Calculations on Al₁₂CuIr₃ (Pmm2) with r2SCAN yield a unit-cell parameter a of 4.391 Å, a unit cell dimension b of 7.699 Å, a cell length c of 7.199 Å, a density of 6.577 g/cc, a mean nearest-neighbour distance of 2.486 Å and a smallest first-neighbour distance of copper of 2.404 Å.